First-principles data

Ag2 Al1 Au1 (P4/mmm, no. 123)
functional: SCAN
calculated bandgap: 0.00 eV

As5 S1 Y6 (C2/m, no. 12)
functional: PET-MAD-S 1.6 (machine-learned potential)
enthalpy of formation: -1.93 eV/atom

Zn5S3Se2 (R3m)
functional: r2SCAN meta-GGA
electron band mass: 0.17 m_0

SrCoIn (Pnma)
functional: HSE06 hybrid DFT
enthalpy of formation: 0.34 eV/atom

Rb2K2CdBi2 (R-3m), +1% biaxial strain in the (10-10) plane
functional: SevenNet-l3i5 (machine-learned potential)
E(ε) − E(0): 0.564 meV/atom
avg. in-plane stress (+ = tension): 0.171 GPa

MgCd3Te4 (I-42m), -0.75% biaxial strain in the (110) plane
functional: HSE06 hybrid DFT
calculated bandgap: 1.93 eV

Be1 Te7 Zn6 (R3, no. 146)
functional: PET-OMAD-S (machine-learned potential)
Voigt–Reuss–Hill shear modulus: 25.27 GPa
aggregate Young's modulus Y (VRH): 64.87 GPa
c11: 89.37 GPa
c12: 32.98 GPa
c13: 27.46 GPa
c33: 95.02 GPa

Al1 Au1 In5 N7 (R3m, no. 160), keeping the In5GaAlN7 lattice
functional: DFT (PBEsol)
DOS within ~0.4 eV of EF: 0.190 states/eV per atom

Sr1 Te3 (P-421m, no. 113)
functional: r2SCAN meta-GGA
calculated bandgap: 0.88 eV

ScBr2I (C2/m), +1.2% biaxial strain in the (001) plane
functional: PET-MAD-S 1.6+D3(BJ) (machine-learned potential)
cell volume per atom: 33.8 Å^3/atom

Fe3 Mn2 Pd1 Pt2 (Pmm2, no. 25)
functional: HSE06 hybrid DFT
remark: not the ground state
DOS within ~0.2 eV of EF: 0.299 states/eV per atom
near-EF spin polarization: -26.17 %
maximum site-projected spin moment: 4.307 Bohr magnetons

Ag2 Al1 Bi1 O4 (P2/m, no. 10)
functional: SevenNet-0 (machine-learned potential)
compression modulus: 107 GPa

palmierite-type Ba3Nb2O8
functional: rSCAN
hole effective mass mh* harmonically averaged over directions: 1.660 m_0

Ag2 O4 Sc1 (I41/a, no. 88), -1% (001) biaxial strain
functional: DFT (PBEsol)
calculated bandgap: 0.00 eV

Fe3 Mn1 Ni12 (P4/mmm, no. 123)
functional: DFT (PBEsol)
DOS within ~0.4 eV of EF: 0.845 states/eV per atom
near-EF spin polarization: -37.99 %
Voigt–Reuss–Hill shear modulus: 110.4 GPa
aggregate Young's modulus Y (VRH): 283.9 GPa
c11: 310.3 GPa
c12: 173.2 GPa

Ba4 O8 Ru1 Ti1 (Cmmm, no. 65), uniaxial strain ∥ [010]: -0.5%
functional: HSE06 hybrid DFT
maximum site-projected spin moment: 1.476 Bohr magnetons

Cr5 V3 (P4/mmm, no. 123), +2% biaxial (110) strain at constant perpendicular cell length
functional: r2SCAN meta-GGA
DOS within ~0.2 eV of EF: 0.625 states/eV per atom
avg. in-plane stress (+ = tension): 10.13 GPa

Pd2SSe (P-4m2)
functional: GAM
cell volume per atom: 21.8 Å^3/atom

cubic Pb2ScNbO6 (Fm-3m)
functional: MS0
electron band mass: 0.28 m_0

Cu1 Pd1 S1 Sb1 Se1 (Cmc21, no. 36)
functional: SevenNet-0 (machine-learned potential)
enthalpy of formation: -0.34 eV/atom

Pb2 S3 (R-3, no. 148)
functional: r2SCANh
calculated bandgap: 0.74 eV

MnCo3Ga2 (P-3m1), at 3 GPa
functional: DFT-LDA
DOS within ~0.4 eV of EF: 0.700 states/eV per atom
near-EF spin polarization: 37.99 %
maximum site-projected spin moment: 2.683 Bohr magnetons

Al2TeSe2 (P1)
functional: HSE12
calculated smallest direct gap: 3.308 eV

Ag1 Au9 In2 (I4/mmm, no. 139), I4/mmm ordering, 56% unlike pairs
functional: SevenNet-0 (machine-learned potential)
cell volume per atom: 18.7 Å^3/atom